Calculations on hexagonal Nb4VS8 (P63/mmc) with r²SCAN yield a Δa/a (%) per 1% ΔV/V of 0.26 and a percentage change in lattice constant c for a volume change of 1% of 0.49.

With r²SCAN, we obtain for orthorhombic TaCrP (Pnma) a Δa/a (%) per 1% ΔV/V of 0.33, a percent change in lattice parameter b per 1% change in volume of 0.30 and a percentage change in lattice constant c for a volume change of 1% of 0.37.

Calculations on orthorhombic MgBeO2 (Pna21) with r²SCAN yield a Δa/a (%) per 1% ΔV/V of 0.38, a percent change in lattice parameter b per 1% change in volume of 0.26 and a percentage change in lattice constant c for a volume change of 1% of 0.37.

Calculations on tetragonal MgHg2Cd2Se5 (I-4m2) with r2SCAN+rVV10 yield a Δa/a (%) per 1% ΔV/V of 0.32 and a percentage change in lattice constant c for a volume change of 1% of 0.35.